formula; symmetry; case; method; remark; result
C2 Si1 Ti3; P63/mmc; interstitial Ir (Ir(i)) diffusion; r²SCAN; not checked against measurements; "in-plane migration barrier, (001) plane 0.64 eV; E_m (3D), upper bound 9.76 eV; transition-state solution energy of Ir, highest saddle, vs. elemental bulk Ir 0.59 eV"
diffusion of the Si vacancy along the coincidence interface of B20 CoSi(001) with bcc Ta(110); -; 6:15 coincidence cell, rotation angle 1°, Ta strained by 2.7% and -3.2%; GGA-PBEsol; "the same calculation in r2SCAN missed its lab check; an idealized interface; not relaxed in its magnetic state; the interface was relaxed in a higher electronic state"; "migration energy barrier in the [100] direction 1.98 eV; migration energy barrier in the [010] direction 2.06 eV; excess migration barrier over bulk for the easiest direction 0.95 eV; migration barrier in the easiest direction minus the bulk's, plus the segregation energy -0.58 eV"
θ-Al2O3; C2/m; interstitial K (K(i)) diffusion, path: the lowest for long-range travel along one line, charge +1; GGA-PBEsol; not checked against measurements; "E_m 0.72 eV; migration volume (positive if pressure raises the barrier) 3.0 Å3; biaxial strain sensitivity of the activation energy for migration, (001) plane, tension positive -365 meV/%; dE_m/dε (uniaxial stress ∥ [100], tensile ε > 0) -128 meV/%"
nickel silicide Ni2Si; Pnma; Rh diffusion via vacancies, replacing nickel, paired with a nickel vacancy, b the shortest and c the longest axis; optB86b-vdW on r²SCAN geometries; "not checked against measurements; activation energies built on it missed their lab check"; "diffusion barrier along [010] 1.16 eV; in-plane (100) migration barrier, upper bound 1.73 eV; E_m (3D), upper bound 1.95 eV; E_saddle,max (solute hops) − E_min (solute–vacancy pair) 1.13 eV"
diffusion of the Ti vacancy along the Σ17 (410)[001] symmetric tilt grain boundary in rock-salt TiN; -; -; GGA-PBEsol; not checked against measurements; "migration energy barrier in the [001] direction 3.07 eV; migration energy barrier in the [1-40] direction 3.71 eV; excess migration barrier over bulk for the easiest direction -0.95 eV; migration barrier in the easiest direction minus the bulk's, plus the segregation energy -1.50 eV"
cubic CaF2; -; interstitial Sn (Sn(i)) diffusion, path: the lowest for long-range travel, charge 0; r²SCAN; "depends on the cell's size; not checked against measurements"; E_m 1.14 eV
sinoite (Si2N2O); -; interstitial Ag (Ag(i)) diffusion, path: the lowest for long-range travel along one line, charge +1; GGA-PBEsol; not checked against measurements; "E_m 0.63 eV; migration volume (positive if pressure raises the barrier) 6.5 Å3; biaxial strain sensitivity of the activation energy for migration, (001) plane, tension positive -93 meV/%; dE_m/dε (uniaxial stress ∥ [100], tensile ε > 0) 3 meV/%"
tantalum boride TaB2; P6/mmm; interstitial Fe (Fe(i)) diffusion; RPBE on r²SCAN geometries; not checked against measurements; "in-plane migration barrier, (001) plane 2.95 eV; E_m (3D), upper bound 3.20 eV; transition-state solution energy of Fe, highest saddle, vs. elemental bulk Fe 7.18 eV; energy of the true interstitial relative to the lowest-energy configuration, in which it occupies a host site 2.59 eV; migration barrier for purely interstitial diffusion, without occupying a host lattice site 0.36 eV"
titanium aluminum carbide Ti2AlC; P63/mmc; interstitial Ir (Ir(i)) diffusion; optB86b-vdW on r²SCAN geometries; not checked against measurements; "in-plane migration barrier, (001) plane 0.65 eV; E_m (3D), upper bound 7.28 eV; transition-state solution energy of Ir, highest saddle, vs. elemental bulk Ir 0.36 eV"
TaC; Fm-3m; Cr migration by the interstitial mechanism; optB86b-vdW on r²SCAN geometries; not checked against measurements; "activation energy for migration in three dimensions 1.21 eV; transition-state solution energy of Cr, highest saddle, vs. elemental bulk Cr 8.19 eV"
Zr; P63/mmc; Cd diffusion via vacancies, substitutional on the Zr site, paired with V_Zr; RPBE on r²SCAN geometries; not checked against measurements; "in-plane migration barrier, (001) plane 0.75 eV; E_m (3D), upper bound 0.79 eV; E_saddle,max (solute hops) − E_min (solute–vacancy pair) 0.70 eV; solute–vacancy binding energy (positive = attractive) 0.08 eV"
W; Pm-3n; Au diffusion via vacancies, substitutional on the W site, paired with V_W; optB86b-vdW on r²SCAN geometries; not checked against measurements; "activation energy for migration in three dimensions 3.27 eV; E_saddle,max (solute hops) − E_min (solute–vacancy pair) 2.13 eV; solute–vacancy binding energy (positive = attractive) 0.48 eV"